With HSE06, we obtain for Zr₂Nb₂Cr₆CoNi in No. 10 an atomic volume of 13.8 Å3/atom.
Calculations on Sr2IrO4 in P4/mmm with r2SCAN yield a net magnetization of 0.00 μB/atom. In experiments on Sr2IrO4 (I41/acd), the saturation moment per atom is 0.0071 μB (polycrystal, 5 K, weak ferromagnet, value at 70 kOe, magnetometry).